[ωB97M-V//ωB97X-D3(BJ)] gas-phase dissociation ZrCl3(hmds)⁺ → ZrCl3⁺ + hmds, hmds: bis(trimethylsilyl)amido (remark: not checked against measurements): dissociation energy D_0 = 3.74 eV
[binary-encounter-Bethe (BEB) theory on G0W0 levels//ωB97X-D3(BJ)] gaseous Zn(OSiMe3), name: (trimethylsiloxo)zinc (remark: not checked against measurements): electron-impact ionisation rate coefficient for Maxwellian electrons at kT = 2 eV = 4.9e-16 m³/s, electron-impact ionisation rate coefficient for Maxwellian electrons at kT = 3 eV = 3.8e-15 m³/s, electron-impact ionisation rate coefficient for Maxwellian electrons at kT = 5 eV = 2.4e-14 m³/s, electron-impact ionisation rate coefficient for Maxwellian electrons at kT = 10 eV = 1.3e-13 m³/s
[HSE06 on r2SCAN geometries] Ga2O3 in the amorphous state, O atom (bonded to 3 Ga; 3.08 Å from the defect) (the lower in coupling of 2 such) at interstitial H (charge -1; as a hydroxyl; nearest metals Ga at 2.4 Å, Ga at 2.6 Å, Ga at 2.6 Å, Ga at 2.7 Å and Ga at 2.8 Å) (remark: such values missed their lab check; a learned potential made the glass; metals trap two of the electrons; includes a lasting rearrangement of the glass): ¹⁷O quadrupole coupling C_Q (eQV_zz/h) = 4.25 MHz
[TASK on r2SCAN geometries] InGaZnO4 (R3m) with Nb on 6.25% of the In sites (7.7×10²⁰ cm⁻³), crystal with Ga and Zn in separate layers, periodic array of neutral dopants, at the undoped r2SCAN lattice, site symmetry 3m, no spin-orbit coupling (remark: the same calculation in HSE06 missed its lab check; another form is close in energy, and other methods may prefer it; dopant states pin the Fermi level, so the carrier count is an estimate): m*_opt ∥ c (undoped host, rigid bands, same n) = 0.394 mₑ, free-carrier optical mass for light polarized perpendicular to c (rigid-band host, equal electron concentration) = 0.381 mₑ
[r²SCAN] Ge at the coincidence-site-lattice interface Ru(0001)/β-Si3N4(0001), Ru-site substitutional solute 1.2 Å off the interface plane, 1 solute per 1.58 nm², 25:3 surface-cell ratio, 30° in-plane rotation, Si3N4 under 2.6% and 2.6% strain (remark: not checked against measurements; an idealized interface, with no sites tried inside the Si3N4): segregation energy relative to a substitutional site in bulk Ru (negative = favorable segregation) = -0.39 eV
[PBEsol ΔSCF on r2SCAN geometries] rhombohedral LaAlO3 (R-3c), F on O's site next to interstitial H, charge 0, atom: F with 1 Al at 1.85 Å, 1 O at 2.34 Å and 3 La at 2.35 to 3.13 Å, part of the defect (remark: such values missed their lab check, which had only other elements): F 1s binding energy minus that of fluorine substituting for oxygen in charge state +1 = -0.98 eV
[r²SCAN] anatase titanium dioxide, substitutional copper impurity at the titanium site, total spin moment of 5 μB in the +2 charge state and 4 μB in the +1 charge state (remark: the same atoms are lower as another defect): mass-weighted displacement ΔQ between charge states +2 and +1 = 2.16 amu^½ Å, maximum atomic displacement between charge states +2 and +1 = 0.16 angstrom
[DLPNO-CCSD(T)/CBS//B3LYP-D4 plus ωB97M-V/SMD solvation] HF-induced Si-Cl cleavage in Si(SiH3)3-Cl (halogen-etched Si cluster model, aqueous), associative attack at 1 molar etchant, with 3 more water molecules included explicitly (remark: this method missed its lab check): G(TS1) − G(separated reactants) for Si–F bond formation with H transfer at 25 °C = 39.0 kJ/mol, ΔG of the adduct intermediate with respect to the separate reactants at 25 °C = 24.2 kJ/mol, relative free energy of the product complex (PC) at 25 °C, with the sum of the isolated reactants set to zero = 9.7 kJ/mol